Computed values

Task: estimate the r²SCAN+rVV10 result for the reaction Hf-O + HF → Hf-F + H-O of one molecule with one Hf-O bond in Hf2Si2O5N2 in the amorphous state (at one 1.96 Å bond picked for a low product, with the attacked Hf bonded to 6 O, and the leaving O to 2 Hf at an angle of 147° to the bond, in the product) (remark: a learned potential made the glass; other bonds change too; the molecule splits at another bond first; the attacked bond doesn't fully break).
Answer: Bader effective charge of the Hf being attacked 2.72 e, net atomic charge of the leaving O from Bader analysis -1.32 e, Bader charge on the F atom of the molecule -0.77 e and transferred-H Bader charge 0.65 e